Computed values

tetragonal HfO2, (100) face, thickness t = 8.9 Å by revPBE → electron affinity 1.8 eV [measured: HfO2 (phase not stated): electron affinity 2.5 eV]